DFT results

Ga2AlAs3 (P31m), (10-10) surface, 12.0 Å film | GAM (remark: doubtful: it includes the strain energy of another functional's geometry) | γ_surf: 0.50 J/m²
MgZnS2 (Pmc21), (010) surface, 20.3 Å film | PBEsol+D3 (remark: doubtful: it includes the strain energy of another functional's geometry) | γ_surf: 0.81 J/m²